Simulation summary

We ran r²SCAN on W on Ga's site with added H near the interface of amorphous HfO2 on amorphous InGaZnO4 (1.4 Å into the amorphous InGaZnO4 from interface 1) (remark: one site in one model; includes a wider rearrangement of the stack; an unsure charge correction; not checked against measurements) and found that its H dissociation energy to interstitial H 5.8 Å into a-InGaZnO4, E_F at the VBM of a-InGaZnO4 is -0.13 eV, its energy to release H to an interstitial site 5.8 Å into amorphous InGaZnO4, Fermi level at mid-gap of amorphous InGaZnO4 is -0.13 eV and its energy to release H to an interstitial site 5.8 Å into amorphous InGaZnO4, Fermi level at the CBM of amorphous InGaZnO4 is -0.13 eV.